Calculated properties

| compound | symmetry | functional | length of lattice vector a [Å] | density [g/cm^3] | mean nearest-neighbour distance [Å] | shortest interatomic distance d_min [Å] | observed |
|---|---|---|---|---|---|---|---|
| rock-salt NaCl | Fm-3m | PBEsol | 5.611 | 2.198 | 2.805 | 2.805 | a = 5.63 Å (NaCl type, 298 K), density = 2.17 g/cm³ (halite, from specific gravity) |